KInO2 (space group #194)
functional: DFT (PBEsol)
remark: without LO-TO splitting
top zone-centre optical mode: 495 cm-1

Y3Sc3RuBi2 (space group #157), Pb-on-Bi substitution (Pb_Bi), 1 out of 6
functional: hybrid DFT (HSE06)
remark: doubtful: the average over energy may be far from the value at the Fermi level itself, and can even change the other way
near-Fermi-level density of states (DOS, window half-width ≈ 0.4 eV): 0.631 states/eV per atom

Na2Li3SbO5 (space group #8)
functional: DFT (r2SCAN)
average volume per atom: 11 Å³/atom

MnFe3 (space group #194)
functional: SevenNet-0 (machine-learned potential)
remark: without LO-TO splitting
top zone-centre optical mode: 276 cm-1

3R-MoS2 (space group R3m), Ge substituting for Mo, 1 in 16
functional: HSE06+D3(BJ)
remark: doubtful: it includes the strain energy of another functional's geometry
substitution energy: 5.6 eV

Mn3Fe4 (space group R3), Pt substituting for Fe (site 2 of 2), 1 in 20
functional: DFT (PBEsol)
remark: doubtful
largest atomic spin magnetic moment: 2.189 μB

Cd2Zn4SeTe5 (space group #156), neutral Cd vacancy (V_Cd) (site 2 of 2), 36-atom supercell
functional: DFT (r2SCAN)
remark: doubtful: the moment doesn't fit the electron count, so bands are partly filled on this k-mesh
total spin magnetic moment of the cell: 0.676 μB
largest atomic spin magnetic moment: 0.082 μB

K2PdNiH6 (space group #164), Al-on-Ni substitution (Al_Ni), 1 out of 6
functional: DFT (r2SCAN)
substitution energy: 0.5 eV